[BEEF-vdW] CoRu3Pd4Si4 [I-42m]: net magnetization = 0.17 μB/atom
[MS-PBEl] monoclinic MnAgO2 [C2/m] (remark: not the ground state): net magnetization = 1.00 μB/atom
[DFT (PBEsol)] orthorhombic Pb2Mn2Ba [Fmmm]: net magnetization = 1.53 μB/atom
[HSE06 hybrid DFT] tetragonal Co2Mo2W [I4mm]: net magnetization = 0.51 μB/atom
[r²SCAN+rVV10] orthorhombic Ga2Co3Ge [Cmmm]: net magnetization = 0.32 μB/atom
[r2SCAN meta-GGA] orthorhombic Mn2MgO3 [Immm] (remark: not the ground state): net magnetization = 1.67 μB/atom
[HISS] orthorhombic CrCaOS [Cmc21]: net magnetization = 0.00 μB/atom
[DFT (PBEsol)] tetragonal Ag2Ti3In [P4/mmm] (remark: doubtful): net magnetization = 0.17 μB/atom
[DFT (PBEsol)] cubic Pt2NiRu [Fm-3m]: net magnetization = 0.44 μB/atom
[r2SCAN meta-GGA] orthorhombic Cu3CrTe2Se2 [Cmm2]: net magnetization = 0.13 μB/atom
[DFT (PBEsol)] monoclinic IrTl4O4 [C2/m]: net magnetization = 0.25 μB/atom
[PBEsol+U] tetragonal CuAgAsO4 [I-4]: net magnetization = 0.14 μB/atom
[TM] PtCo2NiGe2 [Pmm2]: net magnetization = 0.27 μB/atom
[HSE06 hybrid DFT] rhombohedral AgFeSr2O6 [R-3]: net magnetization = 0.42 μB/atom
[HSE06 hybrid DFT] Ag2CoSnS4 [I-42m], -1.6% biaxial strain in the (100) plane: net magnetization = 0.00 μB/atom
[SOGGA] tetragonal Al3Ir2Mn [P4/mmm]: net magnetization = 0.26 μB/atom
[optB88-vdW] hexagonal CoTiGe [P-62m], -3.6% axial strain in the [11-20] direction: net magnetization = 0.00 μB/atom
[r2SCAN meta-GGA] orthorhombic NiMgO2 [Pmmm], -4.5% axial strain in the [001] direction: net magnetization = 0.00 μB/atom
[DFT (PBEsol)] tetragonal MoK2F5 [P4/mmm] (remark: not the ground state; doubtful: two programs disagree under PBEsol): net magnetization = 0.38 μB/atom
[SCAN] VSe [P63/mmc] (remark: not the ground state): net magnetization = 1.50 μB/atom
[r²SCAN+rVV10] Ti2AuAg3 [P4mm]: net magnetization = 0.22 μB/atom
[TASK] trigonal InGeCrF6 [P3], +1.5% axial strain in the [11-20] direction: net magnetization = 0.33 μB/atom
[mBEEF] monoclinic CuLiNi4 [P2/m]: net magnetization = 0.44 μB/atom
[HSEsol] cubic AgCo3C [Pm-3m]: net magnetization = 1.16 μB/atom